hexagonal H₂In₂SeTe [#187]
functional: MS2
remark: doubtful: it includes the strain energy of another functional's geometry
formation energy per atom: 0.18 eV per atom

cubic Pd₂AuSn intermetallic [#225]
functional: r²SCAN
formation energy per atom: -0.37 eV per atom

tetragonal potassium lithium selenide (KLiSe) [#129]
functional: LDA
formation energy per atom: -1.36 eV per atom

hexagonal SrAg₂Sn₃ intermetallic [#191]
functional: PBEsol
formation energy per atom: -0.26 eV per atom

orthorhombic magnesium scandium sulfide (Mg₃ScS₄) [#65]
functional: HSE06
formation energy per atom: -1.62 eV per atom

tetragonal GeSb₄SiZn₂ [#121]
functional: r²SCAN
formation energy per atom: -0.01 eV per atom

trigonal Ba₂Ni₃ intermetallic [#164]
functional: LDA
formation energy per atom: -0.08 eV per atom

orthorhombic SiO₂ (silicon(IV) oxide) [#33]
functional: PBEsol+D3
formation energy per atom: -2.83 eV per atom
experiment: SiO2 (amorphous, glass): formation enthalpy -3.1213 eV/atom

monoclinic zirconium titanium sulfide (ZrTiS₆) [#6]
functional: r²SCAN+D3(BJ)-ATM
formation energy per atom: -1.37 eV per atom

tetragonal MgPtNiZn intermetallic [#119]
functional: PET-OMat-S (machine-learned potential)
formation energy per atom: -0.49 eV per atom

ZnAgGaSe2S [P1]
functional: PBEsol
formation energy per atom: -0.52 eV per atom

monoclinic BiIn₂SbSe₄ [#10]
functional: SOGGA
formation energy per atom: -0.32 eV per atom

trigonal Al₃As₂InN₂ [#156]
functional: optB86b-vdW
formation energy per atom: -0.43 eV per atom

tetragonal copper niobium antimonide (CuNb₂Sb₃) [#115]
functional: PET-OMat-S (machine-learned potential)
formation energy per atom: -0.16 eV per atom

orthorhombic Hg₄S₂Se₃Zn [#44]
functional: r²SCAN+SOC
formation energy per atom: -0.39 eV per atom

BaRh2O6 [P-31m]
functional: r²SCAN
formation energy per atom: -1.32 eV per atom

trigonal lutetium scandium nitride (LuSc₅N₆) [#164]
functional: optB88-vdW
remark: doubtful: it includes the strain energy of another functional's geometry
formation energy per atom: -2.24 eV per atom

hexagonal ScCu₂Sn₃ intermetallic [#191]
functional: r²SCAN
formation energy per atom: 0.18 eV per atom

orthorhombic AsIn₄P₂Te [#65]
functional: MS0
formation energy per atom: -0.01 eV per atom

rhombohedral strontium gold nitride (Sr₂AuN) [#166]
functional: PBEsol+D3(BJ)
formation energy per atom: -0.83 eV per atom

monoclinic Al₄La₄SSe [#12]
functional: r²SCAN+rVV10
formation energy per atom: -1.27 eV per atom

rhombohedral WGa₂ intermetallic [#166]
functional: RPA@r²SCAN
formation energy per atom: 0.53 eV per atom

tetragonal HfTiSn intermetallic [#107]
functional: r²SCAN+SOC
formation energy per atom: -0.33 eV per atom

monoclinic S₄Se₂VZr₂ [#12]
functional: PET-OMat-S (machine-learned potential)
remark: doubtful: it includes the strain energy of another functional's geometry
formation energy per atom: -1.20 eV per atom

tetragonal Sc₃Ru₂Al intermetallic [#123]
functional: rSCAN
remark: doubtful: it includes the strain energy of another functional's geometry
formation energy per atom: -0.64 eV per atom

monoclinic PSb₅Sn₃Zn₃ [#8]
functional: r²SCAN
formation energy per atom: -0.10 eV per atom

Ac2Lu2Te5S [Cm]
functional: r²SCAN+D3(BJ)-ATM
formation energy per atom: -1.85 eV per atom

hexagonal cadmium aluminum boride (Cd₃AlB₈) [#191]
functional: r²SCAN+rVV10
formation energy per atom: 0.33 eV per atom

Sr2BaBN3 [P4/mmm]
functional: PBEsol
formation energy per atom: -0.92 eV per atom

cubic YZrIn₂ intermetallic [#225]
functional: WC
formation energy per atom: -0.33 eV per atom

tetragonal Br₅Cs₂OTa [#107]
functional: TM
formation energy per atom: -1.82 eV per atom

cubic niobium iron arsenide (NbFeAs) [#216]
functional: revTPSS
formation energy per atom: -0.52 eV per atom